First-principles data

We ran rev-vdW-DF2 on the band of the Si-O stretch of OH bonded to Si (mixed with the bend of OH bonded to Si; motion of the slab's own bonds; 5 modes per cell) at the reacting site before the step O-SiMe3* + MoO2Cl2 → O-MoO2Cl* + SiMe3Cl (earlier: SiMe3(NMe2) binds at O-H and loses NMe2 as HNMe2) on hydroxylated α-cristobalite SiO₂(101) (single silanols, 4.9 OH/nm²) (1.6 nm² cell) (remark: such values missed their lab check in r2SCAN+rVV10) and found that its harmonic wavenumber (intensity-weighted mean) is 895 cm-1.